DFT results

Q: What does r²SCAN-L give for a neutral germanium-on-hafnium antisite (Ge<sub>Hf</sub>) in Hf<sub>2</sub>NbGe (P4/mmm, #123) (32-site supercell)?
A: The density of states within about 0.4 eV of the Fermi energy is 0.788 states/eV per atom.